Simulation summary

At the DD-PBE0 on HSE06 geometries level, antisite arsenic on the gallium sublattice neighboring gallium-site boron in zinc-blende gallium arsenide (F$\bar{4}$3m, cubic) (charge +1, spin 1/2, about Cs symmetry, nucleus: B with 4 As at 2.13 to 2.16 Å, part of the defect, 2.13 Å from the atom with the most spin) shows an isotropic ¹¹B hyperfine coupling constant of 6.15 MHz, a b(¹¹B) (A∥ = a + 2b) of 1.35 MHz, a ¹¹B quadrupolar coupling constant C$_Q$ of -0.13 MHz and a Voronoi atomic spin population ρ of 0.024 electrons.
According to DD-PBE0 on HSE06 geometries, boron-site magnesium in zinc-blende boron nitride (charge +1, spin 1, about C3v symmetry, nucleus: B with 4 N at 1.55 to 1.57 Å, 2.76 Å from the atom with the most spin, mean of 6 alike) (remark: probably depends on the cell's size) has an isotropic ¹¹B hyperfine coupling constant of -2.02 MHz, a b(¹¹B) (A∥ = a + 2b) of 0.22 MHz, a ¹¹B quadrupolar coupling constant C$_Q$ of -0.11 MHz and a Voronoi atomic spin population ρ of -0.003 electrons.
According to r2SCAN on HSE06 geometries, boron on a lattice site neighboring oxygen on a lattice site in cubic diamond (carbon) (charge -2, spin 1/2, about C1 symmetry, nucleus: B with 1 O at 1.44 Å and 3 C at 1.57 to 1.61 Å, part of the defect, 2.77 Å from the atom with the most spin) (remark: in a test radical the isotropic part was over 25% off the all-electron value) has an isotropic ¹¹B hyperfine coupling constant of -2.48 MHz and a b(¹¹B) (A∥ = a + 2b) of 1.11 MHz.
At the r2SCAN on HSE06 geometries level, B on Si's site next to F on O's site in Si2N2O (Cmc21) (charge -1, spin 1/2, about C1 symmetry, nucleus: B with 3 N at 1.47 to 1.49 Å, part of the defect, 3.5 Å from the atom with the most spin) (remark: this charge is never the stable one; in a test radical the isotropic part was over 25% off the all-electron value) shows an isotropic ¹¹B hyperfine coupling constant of -0.16 MHz and a b(¹¹B) (A∥ = a + 2b) of 0.95 MHz.